Within optB88-vdW, ordered Hg0.75Zn0.25S in I-42m, No. 121 is found to have a calculated energy band gap of 0.00 eV.